Simulation summary

La4GeBiTe2 (P2/m), In_Bi, 1 in 4
functional: HSE06
density of states within about 0.4 eV of the Fermi energy: 0.251 states/eV per atom

Ta2VFe (Fm-3m), (110) surface, 4.3 Å film
functional: HSE06
workfunction: 4.55 eV

InAsP2Se6 (P21)
functional: HSE06
computed band gap: 1.68 eV

Ti3Ta2Ge3 (P63/mcm), neutral Ti vacancy, 32-atom cell
functional: r2SCAN
density of states within about 0.4 eV of the Fermi energy: 0.567 states/eV per atom

Ti8Ge4AlSnPb2 (C2/m)
functional: BEEF-vdW
density of states within about 0.4 eV of the Fermi energy: 0.658 states/eV per atom

SnMnTl2Te4 (I-42m), (100)-oriented surface, 4.2 Å film
functional: HISS
remark: not the ground state; doubtful: it includes the strain energy of another functional's geometry
E_surf: 0.18 J m⁻²

Al2LaGe2 (P-3m1)
functional: PBEsol
density of states within about 0.2 eV of the Fermi energy: 0.375 states/eV per atom

scheelite-type ScVO4 (I41/a)
functional: r2SCAN
formation energy from the elements: -3.15 eV per atom

SnPd2Ca (P63/mmc), Pb_Sn, 1 in 8
functional: r2SCAN
ΔE_sub: 0.61 eV

OsTaSb, film, in (110) orientation,, about 13 Å thick (on the ordered crystal's own axes)
functional: MGGAC
VBM depth below vacuum: 4.42 eV

Mo4S7Te (Cm)
functional: HSE06+D3(BJ)
computed maximum bandgap in the neighbourhood of the Fermi energy: 1.018 eV
computed electronic gap between occupied and empty levels: 1.018 eV

Ta15W (Pm-3m), V substituting for Ta (site 1 of 4), 1 in 30
functional: OFR2
density of states within about 0.4 eV of the Fermi energy: 1.282 states/eV per atom

ZnNi2Sc2 (Immm), (010)-oriented surface, 10.2 Å film
functional: r2SCAN
workfunction: 3.83 eV

MAX-phase GaTi2N, Zr_Ti, 1 in 16
functional: PBEsol
density of states within about 0.4 eV of the Fermi energy: 0.430 states/eV per atom

GaNiRu2Sc4 (R-3m), Ti_Sc (next to 3 Ga, 1 Ni, 4 Ru and 6 Sc), 1 in 16
functional: SOGGA11
remark: doubtful: it includes the strain energy of another functional's geometry
ΔE_sub: 0.03 eV

TiPt2Ga (P63/mmc)
functional: PET-OMat-S (machine-learned potential)
elastic stiffness c44: 25.31 GPa
isotropic Poisson ratio (VRH): 0.381
polycrystalline longitudinal sound velocity: 4.330 km s⁻¹
transverse elastic wave velocity in the polycrystal: 1.900 km s⁻¹
Θ_D (elastic): 251.2 K

CrGe2F6 (P-1), atomically thin sheet, 1 layer
functional: HISS
VBM depth below vacuum: 6.27 eV

HgZn2Se3 (Cc)
functional: r2SCAN
atomic volume: 24.7 Å³/atom

Ti3Ga (Pmmn)
functional: r²SCAN+rVV10
density of states within about 0.2 eV of the Fermi energy: 0.760 states/eV per atom

SnIn2TeO8 (Cmmm), (010)-oriented surface, 7.0 Å film
functional: HSE12s+SOC
VBM depth below vacuum: 9.14 eV

Hg5ZnS6 (P3m1), neutral S vacancy (site 6 of 6), 36-atom cell, from the pure elements
functional: BEEF-vdW
remark: doubtful: it includes the strain energy of another functional's geometry
ΔE_f: 0.46 eV

Zn7Ti2Sc4 (R3m)
functional: MACE-MPA-0 (machine-learned potential)
transverse elastic wave velocity in the polycrystal: 2.585 km s⁻¹
Θ_D (elastic): 332.3 K

MoW4Ta3 (P4/mmm), Nb_Ta (site 2 of 2), 1 in 12
functional: r²SCAN+SOC
remark: doubtful: it includes the strain energy of another functional's geometry
ΔE_sub: 0.17 eV

RuYKH6 (F-43m), neutral Y_Ru, 72-atom cell
functional: vdW-DF-C09
remark: doubtful
computed maximum bandgap in the neighbourhood of the Fermi energy: 1.268 eV

ZrCu2Na2S4 (C2/m), (001)-oriented surface, 6.5 Å film
functional: HSE06
VBM depth below vacuum: 3.24 eV

SnSc5Te5 (C2/m)
functional: WC
remark: doubtful: it includes the strain energy of another functional's geometry
formation energy from the elements: -1.15 eV per atom

Bi2In8Au, film, in (100) orientation,, about 8 Å thick (on the ordered crystal's own axes)
functional: LDA
workfunction: 3.96 eV

Ti (P6/mmm), Pd_Ti (11-fold site), 1 in 36
functional: HSE06
ΔE_sub: -0.46 eV

PdPtCo2Si2 (P4mm), Fe_Co, 12.5% Fe
functional: LDA
density of states within about 0.4 eV of the Fermi energy: 0.791 states/eV per atom
spin polarization near the Fermi level: -20.89 %
total spin moment m_s of the cell: 3.698 Bohr magnetons
maximum spin magnetic moment on a single atom: 2.193 Bohr magnetons

SnGa2AuSr (Imm2), (100)-oriented surface, 8.7 Å film
functional: AM05
remark: doubtful: it includes the strain energy of another functional's geometry
E_surf: 0.82 J m⁻²

Zn3NiZr2, film, in (10-10) orientation,, about 9 Å thick (on the ordered crystal's own axes), with Ag for the outermost Zn
functional: HSE12
magnetization M: 0.43 μB/atom

AlGaIn6N8 (Pm), neutral V_In (site 4 of 6), 32-atom cell, from the pure elements
functional: PET-OMat-S (machine-learned potential)
ΔE_f: 5.78 eV